{"compound": "Ag9Te4", "space_group": "I4122", "method": "r2SCAN+rVV10", "formation energy from the elements [eV/atom]": 0.01}
{"compound": "Lu8Sc7In4HfN20", "space_group": "R3m", "method": "DFT (r2SCAN)", "formation energy from the elements [eV/atom]": -1.66}
{"compound": "SrTh13RuS13", "space_group": "P4/mmm, tetragonal", "method": "r2SCAN+rVV10", "formation energy from the elements [eV/atom]": -1.97}
{"compound": "Ti3Pt2C2", "space_group": "R-3m, rhombohedral", "method": "DFT (r2SCAN)", "formation energy from the elements [eV/atom]": -0.89}
{"compound": "Sc2WRe3", "space_group": "P6_3/mmc, hexagonal", "method": "DFT (r2SCAN)", "formation energy from the elements [eV/atom]": -0.30}
{"compound": "Ti16Ge8O47Te", "space_group": "P1, triclinic", "system": "no spin", "method": "hybrid DFT (HSE06)", "formation energy from the elements [eV/atom]": -2.60}
{"compound": "beta-ZnP2", "space_group": "P2_1/c, monoclinic", "system": "no spin", "measured": "ZnP2 (phase not stated): formation enthalpy = -101.7 kJ/mol (298 K)", "method": "DFT (r2SCAN)", "formation energy from the elements [eV/atom]": -0.33}
{"compound": "BiMg2AlMo6O24", "space_group": "Pc, monoclinic", "method": "DFT (r2SCAN)", "formation energy from the elements [eV/atom]": -2.17}